DFT results

Task: estimate the r²SCAN with HSE06 band edges result for the point defect Si_Zn in Sr-hardystonite (Sr2ZnSi2O7) (remark: further charges may be stable).
Answer: E(2+/0) - E_VBM 4.64 eV and E_CBM - E(2+/0) 1.17 eV

Task: estimate the r²SCAN+rVV10 with HSE06 band edges result for the point defect S_Se in 2H-WSe2 (space group P6_3/mmc, #194) (optimal growth conditions for forming the defect).
Answer: midgap formation energy 0.04 eV

Task: estimate the r2SCAN meta-GGA result for Mo_W-N_S in tungstenite (WS2) (space group P6_3/mmc, #194).
Answer: binding energy (Mo_W^× + N_S^× → (Mo_W–N_S)^×, energy cost of separating the pair) -0.08 eV and binding energy (Mo_W^× + N_S′ → (Mo_W–N_S)′, energy cost of separating the pair) -0.08 eV

Task: estimate the r2SCAN meta-GGA result for the (001) surface of delta-Ni2Si (terminated by Ni over Si).
Answer: work function 4.51 eV
In the lab, Ni2Si (Pnma) shows a work function of 4.9 eV.

Q: What does HSE06 hybrid DFT give for the point defect As_S in SrS2 (space group I4/mcm, #140)?
A: The E(0/-) - E_VBM is 0.80 eV and the E_CBM - E(0/-) is 1.55 eV.

Task: estimate the r²SCAN with HSE06 band edges result for Se vacancy in Be2TeSe (space group I-42d).
Answer: luminescence band width at 300 K for capture of an electron by the defect with charge +1 0.44 eV

Task: estimate the r²SCAN with HSE06 band edges result for the point defect F_O in Ca2SiB2O7 (space group P-42_1m, #113) (atomic position 4e: 0.36, 0.86, 0.75).
Answer: zero-phonon line for hole capture in charge state -1 5.64 eV, relaxation energy for hole capture in charge state -1 2.59 eV, average phonon energy for hole capture in charge state -1 84 meV, lower bound on the HR factor for hole capture at charge -1 30.9, classical nonradiative hole-trapping barrier (defect charge -1 before capture) 0.90 eV and E_em (radiative h⁺ capture, initial charge -1) 3.05 eV

Task: estimate the r2SCAN meta-GGA result for a self-trapped hole in cubic BaZrO3 (space group Pm-3m).
Answer: E_trap 0.35 eV, energy level above the valence band maximum 1.35 eV, structural distortion energy ΔE_dist 1.00 eV and hopping activation energy E_a 0.08 eV

Task: estimate the r2SCAN meta-GGA result for the (0001) surface of o-MAX TiMo2AlC2 (terminated by Al over Mo and, on the other side, terminated by Mo over C).
Answer: surface energy γ̄ (mean of top and bottom surfaces) 2.44 J/m2 and mean surface stress (f_xx + f_yy)/2 (tension positive) 2.9 N/m

Q: What does r2SCAN meta-GGA give for Ti2NbC2 (space group C2/c)?
A: The atomic volume is 12.5 Å³ per atom.

Task: estimate the r²SCAN+rVV10 result for a substitutionally disordered alloy of CdSi0.375Ge0.625As2 (space group I-42d, #122).
Answer: atomic volume 24.4 Å³ per atom

Q: What does HSE06 hybrid DFT give for the point defect H_i in NiAs-type MgTe?
A: The E(+/-) - E_VBM is 1.34 eV and the E_CBM - E(+/-) is 0.17 eV.

Q: What does r²SCAN with HSE06 band edges give for the point defect Li_Zn in ZnGaAsS (space group R3m, #160) (optimal growth conditions for forming the defect)?
A: The midgap formation energy is -0.17 eV.

Task: estimate the r2SCAN meta-GGA result for a dilute solid solution of strontium in C54 TiGe2 (space group Fddd, #70) (remark: it replaces Ti).
Answer: heat of solution ΔH_sol at the solubility limit 3.90 eV and volume change 24.3 Å³ per solute atom

Q: What does r2SCAN meta-GGA give for the (100) surface of Ba2IrCuAl4 (space group Amm2, #38) (terminated by half a plane of BaCu over Al)?
A: The surface energy γ is 1.09 J/m2.

Task: estimate the r²SCAN+rVV10 result for the (100) surface of Cu(OH)F (space group P2_1/c, #14) (terminated by H over F, from the bulk band edges).
Answer: ionization potential (IP) 5.51 eV

Task: estimate the HSE06 hybrid DFT result for a random alloy of Al3YC3 (space group R-3m) (remark: The cell didn't keep the structure that is given, since its atoms moved up to 1.2 Å from their sites, so its values are those of a distorted form).
Answer: calculated bandgap energy 1.45 eV

Task: estimate the r²SCAN+rVV10 with HSE06 band edges result for the point defect V_H in C2H10N2O6P2Zn2 (space group P2_1/c, #14) (atomic position 4e: 0.14, 0.58, 0.93) (remark: further charges may be stable).
Answer: number of unpaired electrons in the +1 charge state 0.00, number of unpaired electrons in the 0 charge state 1 and number of unpaired electrons in the -1 charge state 0.00

Q: What does r2SCAN meta-GGA give for the (01-1) surface of Ta3S5 (space group P1, #1) (terminated by Ta over 5 S and, on the other side, terminated by 5 S over 5 Ta, 5 S and Ta)?
A: The surface energy γ̄ (mean of top and bottom surfaces) is 0.75 J/m2 and the mean surface stress (f_xx + f_yy)/2 (tension positive) is -1.1 N/m.

Q: What does r2SCAN meta-GGA give for V6O11 (space group P-1, #2)?
A: The distance between the nearest vanadium and oxygen atoms is 1.72 Å.

Q: What does r2SCAN meta-GGA give for the (111) surface of Na11Li5Ba14N6 (space group F-43m, #216) (terminated by Na over 3 Na)?
A: The work function is 2.54 eV.

Task: estimate the r²SCAN with HSE06 band edges result for the point defect V_S in orthorhombic FeS2.
Answer: zero-phonon line for hole capture in charge state -1 1.23 eV, relaxation energy for hole capture in charge state -1 0.07 eV, E_em (radiative h⁺ capture, initial charge -1) 1.17 eV and emission linewidth at 300 K for hole capture by the -1 charge state 0.14 eV

Task: estimate the r2SCAN meta-GGA result for the (201) surface of Zr2O(PO4)2 (space group Cmce, #64) (terminated by O (out of ZrO) over 2 O, OP, Zr (out of ZrO) and O, from the bulk band edges).
Answer: electron affinity (EA) 3.71 eV

Q: What does r2SCAN meta-GGA give for the (011) surface of TiMoN2 (space group Pmmn, #59) (terminated by Ti over 2 N)?
A: The surface energy γ is 2.51 J/m2.

Q: What does r2SCAN meta-GGA give for P_Ge-F_i in zinc-blende SiGe (alloy in an ordered configuration) (remark: P_Ge–F_i(+2) can rearrange into a lower defect; at or just beyond a band edge in HSE06)?
A: The E(2+/0) - E_VBM is -0.22 eV.

Q: What does HSE06 hybrid DFT give for the (111) surface of Y2MgHfO6 (space group P2_1/c, #14) (terminated by O over 2 O, O and O, from the bulk band edges)?
A: The ionization potential (IP) is 7.72 eV.

Q: What does CCSD(T) embedded in RPA+ give for the point defect V_O^× in ZnO (neutral) (remark: this method missed its lab check)?
A: The ΔE_f referenced to half a gas-phase O2 molecule is 4.57 eV.

Task: estimate the r2SCAN meta-GGA result for the (100) surface of SrMgPt (space group Pnma, #62) (terminated by Sr over Mg).
Answer: tensile surface stress τ averaged over in-plane directions 1.5 N/m

Q: What does r2SCAN meta-GGA give for the (111) surface of TbCu4In (space group F-43m) (ending in Tb over Cu)?
A: The work function is 2.96 eV.

Task: estimate the r²SCAN+U result for the (101) surface of K2NaFeO3 (space group Cmme, #67) (terminated by KFe over 2 O).
Answer: outward relaxation of surface Fe atoms relative to the slab center -0.27 Å and outward relaxation of surface K atoms relative to the slab center -0.18 Å

Task: estimate the DD-RSH-CAM result for the point defect H_i in CsLiCN2 (space group P2/c, #13).
Answer: E(+/-) - E_VBM 3.19 eV and E_CBM - E(+/-) 2.27 eV

Task: estimate the r²SCAN with HSE06 band edges result for the point defect H_O in monoclinic HfO2 (space group P2_1/c, #14) (atomic position 4e: 0.43, 0.17, 0.66).
Answer: number of unpaired electrons in the +1 charge state 0.00, number of unpaired electrons in the 0 charge state 1 and number of unpaired electrons in the -1 charge state 0.00